DFT results

At the BLYP level, the (100) facet of YTiSi [P4/nmm] (4.0 Å slab) shows a work function Φ of 1.99 eV.
At the optB88-vdW level, a neutral native Mn interstitial in Mn₅O₈ [C2/m] (26-atom supercell) (remark: doubtful: the moment doesn't fit the electron count, so bands are partly filled on this k-mesh) shows a net spin magnetization integrated over the cell of 2.768 μB and a maximum local spin moment of 4.125 μB.
At the PET-OMAD-S (machine-learned potential) level, Pd₃PtSiGe₃ [Imm2] shows a modulus of rigidity (Hill average) of 37.52 GPa, a Young's modulus (Voigt–Reuss–Hill average) of 103.7 GPa, a highest Γ-point phonon frequency of the simulation cell of 328.1 cm⁻¹, a ΔH_mix relative to Pd₄SiGe₃ (I4mm) and Pt₄SiGe₃ (I4mm) of -1.862 meV per atom, a Voigt-Reuss-Hill Poisson ratio ν_VRH of 0.382 and an aggregate compressional wave velocity V_P of 4.345 km/s.
At the DFT (PBE) level, a neutral vacancy on the Mn sublattice in La₂MnFeSi₂ [P4̄m2] (24-atom supercell) shows an average outward breathing displacement of the defect's nearest neighbours of -0.243 Å and a maximum atomic displacement in the host lattice of 0.306 Å.
According to DFT (PBE), a neutral vacancy on the W sublattice in ordered W₀.₅Mo₀.₅Se₀.₅Te₁.₅ [P3m1] (24-atom supercell) has a net spin magnetization integrated over the cell of 0.000 μB and a maximum local spin moment of 0.000 μB.
At the DFT (PBEsol) level, ordered ZnTe₀.₂₅S₀.₂₅Se₀.₅ [Cm] shows an enthalpy of formation of -0.61 eV per atom.
At the r2SCAN meta-GGA level, a neutral vacancy on the Ag sublattice (site 1 of 2) in SrAg₄CdO₄ [C2] (30-atom supercell) shows a net spin magnetization integrated over the cell of 0.947 μB and a maximum local spin moment of 0.111 μB.
According to r2SCAN meta-GGA, In3NPAs [P3m1] has an a of 4.024 Å and a c of 19.63 Å.
When MoTe2 (P63/mmc) is measured, the optical gap is 1.1 eV (monolayer, direct). At the rev-vdW-DF2 level, a sheet of 2H-MoTe2 [P63/mmc] (4 layers) shows a calculated E_g of 0.83 eV.
According to DFT (PBEsol), a sheet of In2AlSe3 has a calculated E_g of 1.94 eV.
At the r2SCAN meta-GGA level, the (001) facet of HfTa₂C₃ [Immm] (14.4 Å slab) shows a surface energy per unit area of 3.86 J m-2.
According to DFT (PBEsol), the (010) facet of OsSbSe [P2₁/c] (6.3 Å slab) has a VBM depth below vacuum of 4.80 eV.
At the DFT (PBEsol) level, Sb substituting for S in RbLiS [P4/nmm] (1 in 8) shows a net spin magnetization integrated over the cell of 1 μB and a maximum local spin moment of 0.265 μB.
According to PET-OMat-S (machine-learned potential), a neutral Mg vacancy (site 1 of 3) in Mg6CdZnO8 [P4/mmm] (32-atom cell, from the pure elements) has an E_f of 6.95 eV.
At the SevenNet-l3i5 (machine-learned potential) level, ordered CuAl₀.₅In₀.₅F₄ [Immm] (remark: doubtful: the cell and its end members may not have kept one structure) shows a ΔH_mix relative to CuInF₄ (Cmmm) and CuAlF₄ (Cmmm) of -2.609 meV per atom.
At the DFT (PBEsol) level, ordered CdS₀.₄Se₀.₄Te₀.₂ [I4̄m2] shows an enthalpy of formation of -0.53 eV per atom.
According to DFT-LDA, CsZnBAs₂O₈ [P1̄] has a calculated E_g of 3.58 eV.
According to r2SCAN meta-GGA, PtP2SnSe6 [C2] (remark: doubtful: it includes the strain energy of another functional's geometry) has an enthalpy of formation of -0.20 eV per atom.
According to DFT (PBEsol), Cu substituting for Mn in rhodochrosite (MnCO₃) (1 out of 8) has a net spin magnetization integrated over the cell of 4 μB and a maximum local spin moment of 4.442 μB.
At the DFT (PBE) level, a (001) film of Pt2Ni3Cu (about 12 Å thick ({101} on the underlying tetragonal axes), with Ir for the outermost Ni) shows a calculated E_g of 0.00 eV.
According to r2SCAN meta-GGA, a neutral vacancy on the Si sublattice in gamma-Ta₅Si₃ (32-atom supercell) has an average outward breathing displacement of the defect's nearest neighbours of 0.001 Å and a maximum atomic displacement in the host lattice of 0.282 Å.
According to DFT (PBE), CdI2-type PtSe₂ (remark: doubtful: it includes the strain energy of another functional's geometry) has an enthalpy of formation of -0.36 eV per atom.
According to DFT (PBE), the (100) facet of ScTaAl₂ [Pmn2₁] (3.8 Å slab) has a DOS within ~0.2 eV of E_F of 1.121 states/eV per atom.
According to DFT (PBE), SrPbTi₂O₆ [P4mm] has an a of 5.530 Å and a c of 4.221 Å.